[r2SCAN] In8Al in I4/mmm: density = 6.90 g cm⁻³, cohesive energy Ec = 2.47 eV/atom, electronic density of states at the Fermi level N(EF) = 0.49 per eV per atom